Calculated properties

r2SCAN+rVV10 with the gap of HSE06, with independent particles run on AgMg2InSe4 (space group I-42m) finished: maximum principal index of refraction at λ = 1550 nm = 2.38
r2SCAN, with independent particles run on betaII-Li3VO4, gap: own, wavelength: 1550, height: 310 finished: maximum principal index of refraction at λ = 1550 nm = 1.96
r2SCAN with the gap of HSE06, with independent particles run on AgHgSF (space group Pmma) finished: maximum principal index of refraction at λ = 1550 nm = 2.39
r2SCAN with the gap of HSE06, with independent particles run on Cu2MgGeSe4 (space group I-4) finished: maximum principal index of refraction at λ = 1550 nm = 2.99
r2SCAN+rVV10 with the gap of HSE06, with independent particles run on InSbTe3 (space group R3m) finished: maximum principal index of refraction at λ = 1550 nm = 5.59
r2SCAN with the gap of HSE06, with independent particles run on Ga2GeSe (space group I-42d) finished: maximum principal index of refraction at λ = 1550 nm = 3.54
r2SCAN with the gap of HSE06, with independent particles run on CdGa4P4S (space group R3m) finished: maximum principal index of refraction at λ = 1550 nm = 2.90
r2SCAN+rVV10 with the gap of HSE06, with independent particles run on Cu2B2SeS3 (space group C2) finished: maximum principal index of refraction at λ = 1550 nm = 2.80
r2SCAN with the gap of HSE06, with independent particles run on K2CuAs (space group Cmcm) finished: maximum principal index of refraction at λ = 1550 nm = 2.66
r2SCAN with the gap of HSE06, with independent particles run on CdAlSbTe (space group R3m) finished: maximum principal index of refraction at λ = 1550 nm = 3.04